First-principles data

We ran PBEsol on Hf3Nb2C5 (hafnium niobium carbide) (R-3m) and found that its bulk modulus B0 is 278 GPa.
We ran PBEsol on a BeGeAs2(11-20) slab (P3m1) (5.7 Å slab) (remark: doubtful) and found that its DOS near EF (about ±0.2 eV) is 0.147 states/eV per atom.
When a 2D slab of SnGeSb4Te8 (P2/m) (2-layer-thick film) is calculated with rev-vdW-DF2, the ionisation energy is 4.81 eV.
We ran MACE-MPA-0 (machine-learned potential) on a Te substitutional on Se (site 2 of 6) in TaNbSSe3 (P3m1) (site fraction 1/18) (remark: doubtful: it includes the strain energy of another functional's geometry) and found that its substitution energy E_sub is 0.74 eV.
When Ga2TeSe (R3m) is calculated with LDA, the V/N is 26.3 Å³ per atom.
We ran PBE+D3(BJ) on a 2D slab of InSbTe3 (R3m) (1-layer slab) (remark: doubtful) and found that its ionisation energy is 4.78 eV.
We ran LAK on Hf5CP2N2 (Cm) and found that its theoretical band gap is 0.00 eV.
We ran WC on a neutral La vacancy defect in tetragonal LaC2 (periodic cell with 24 atoms) and found that its DOS near EF (about ±0.4 eV) is 0.267 states/eV per atom.
When Zr2TiNiSi4 (zirconium titanium nickel silicide) (Pm) is calculated with PET-OMat-S (machine-learned potential), the G_Hill is 62.62 GPa, the modulus of elasticity (Hill average) is 162.2 GPa and the Hill-averaged Poisson ratio is 0.295.
When a Ge-I(111) slab (9.8 Å slab, dangling bonds saturated with H) is calculated with LDA, the γ (relative to bulk and molecular H2) is 0.168 J m-2.
We ran LAK on a (100) slab of Pb2SnTiO6 (lead tin titanium oxide) (I4/m) (11.4 Å slab) (remark: doubtful: it includes the strain energy of another functional's geometry) and found that its E_surf is 1.13 J m-2.
When a 2D slab of Ga2SeS (P63mc) (1-layer slab) is calculated with GLLB-SC, the theoretical band gap is 3.66 eV.
We ran MEAM (force field) on L10 NiPd and found that its G_Hill is 66.09 GPa, its modulus of elasticity (Hill average) is 177.5 GPa, its elastic stiffness constant C11 is 294.4 GPa, its elastic stiffness constant C12 is 116.2 GPa, its elastic stiffness constant C13 is 158.6 GPa and its elastic stiffness constant C33 is 236.6 GPa.
When a (001) slab of MgC2 (magnesium carbide) (I4/mmm) (8.4 Å slab) is calculated with PBEsol, the ionisation energy is 6.85 eV.
When a (110) slab of Ti-Ag-Cu compound Ti2AgCu (P4mm) (8.9 Å slab) is calculated with PBEsol, the E_surf is 1.91 J m-2.
When a HfSiC2(11-20) slab (P3m1) (6.7 Å slab) is calculated with HSE06@PBE, the electron affinity χ is 2.20 eV.
We ran rev-vdW-DF2 on a Fe substitutional on W (site 2 of 2) in W3MoSe8 (tungsten molybdenum selenide) (P-6m2) (site fraction 1/9) and found that its total spin magnetic moment of the cell is 1.999 Bohr magnetons and its largest single-site spin moment (m_max) is 1.389 Bohr magnetons.
When an AlB2N3(010) slab (Cc) (12.1 Å slab) is calculated with LDA, the ionisation energy is 5.57 eV.
We ran PBE+D3(BJ) on a 2D slab of HfVSe4 (hafnium vanadium selenide) (P2/m) (2-layer-thick film) and found that its average nearest-neighbor distance ⟨dNN⟩ is 2.553 Å, its thickness d from the bottommost to the topmost atom is 9.239 Å and its avg. interlayer spacing is 5.987 Å.
We ran PBEsol on a Na3PN2O6(010) slab (Imm2) (15.7 Å slab) and found that its ionisation energy is 5.23 eV.
When a (11-20) slab of K4ZnP2 (potassium zinc phosphide) (R-3m) (11.3 Å slab) is calculated with LAK (remark: doubtful: it includes the strain energy of another functional's geometry), the E_surf is 0.34 J m-2.
When a 2D slab of Cd2ZnCl6 (cadmium zinc chloride) (C2/m) (2-layer-thick film) is calculated with revPBE+D3(BJ), the theoretical band gap is 3.98 eV.
We ran PBE on neutral Li at an interstitial site in Na2HgO2 (sodium mercury oxide) (I4/mmm) (periodic cell with 25 atoms) and found that its max. displacement of host atoms is 0.358 Å.
When CsO3Cl (R3m) is calculated with mBJ, the theoretical band gap is 6.97 eV.
When Hg2Zn3Te2SSe2 (Cm) is calculated with PBE, the a-axis length is 7.381 Å, the length of lattice vector b is 4.280 Å, the lattice constant c is 17.87 Å, the calculated density is 6.191 g/cc, the average nearest-neighbor distance ⟨dNN⟩ is 2.542 Å and the mean bond length at the S site for 4-fold coordination is 2.494 Å.
We ran LDA on Pt4Se5Te3 (P3m1) and found that its DOS near EF (about ±0.4 eV) is 0.339 states/eV per atom.
When Rh3Al (P63/mmc) is calculated with r2SCAN, the a-axis length is 5.405 Å and the lattice constant c is 4.333 Å.
We ran PBE0 on Zn2STe (R3m) and found that its theoretical widest gap in the density of states around EF is 1.914 eV and its theoretical energy separation between the highest filled and lowest empty states is 1.914 eV. Experimentally, ZnS0.5Te0.5 (alloy) has a band gap of 2.36 eV.
We ran r2SCAN+D3(BJ) on the Zn-Ag compound ZnAg3 (P63/mmc) (remark: doubtful) and found that its DOS near EF (about ±0.4 eV) is 0.337 states/eV per atom.
When a rock-salt LiBr(001) slab (16.5 Å slab) is calculated with PBE, the electron affinity χ is 1.77 eV.
When a sheet of PbSnSe2Te (R3m) (1 layer) is calculated with rVV10 (remark: doubtful), the work function Φ is 5.92 eV.
When N substituting for C in HfTaC2 (R-3m) (25% N) is calculated with LDA, the DOS near EF (about ±0.4 eV) is 0.291 states/eV per atom.